Calculated properties

With r²SCAN, we obtain for Zn2HgCd3Te6 in Cm, monoclinic a hole mass (harmonic mean over directions) of 0.191 m_e.
With PBEsol+U, we obtain for ZnCdMgO3 in P3m1, trigonal (remark: doubtful) a hole mass (harmonic mean over directions) of 0.604 m_e.
With LMBJ, we obtain for TiLa2BaO6 in R3, rhombohedral a hole mass (harmonic mean over directions) of 1.954 m_e.
Calculations on Al3AsSb2 in P3m1, trigonal with r²SCAN yield a hole mass (harmonic mean over directions) of 0.219 m_e.
With LDA, we obtain for Y2LaO4I in P4/mmm, tetragonal a hole mass (harmonic mean over directions) of 1.440 m_e.
With PBEsol, we obtain for AlB2PAs2 in Imm2, orthorhombic a hole mass (harmonic mean over directions) of 0.258 m_e, a shear modulus (Hill average) of 82.62 GPa, a Young's modulus (Hill average) of 200.5 GPa, a Poisson's ratio (Hill average) of 0.213 and a Vickers hardness (empirical estimate) of 12.48 GPa.
With PBEsol, we obtain for Ba2SrIn2P4 in C2/m a hole mass (harmonic mean over directions) of 0.599 m_e, a shear modulus (Hill average) of 24.53 GPa, a Young's modulus (Hill average) of 62.19 GPa, a highest zone-centre vibration of the computed cell of 303.4 cm⁻¹, a Poisson's ratio (Hill average) of 0.268 and a longitudinal speed of sound in a polycrystal of 3.987 km/s.
With PBEsol+U, we obtain for Zn3CdSe3Te in R3m, rhombohedral a hole mass (harmonic mean over directions) of 0.258 m_e.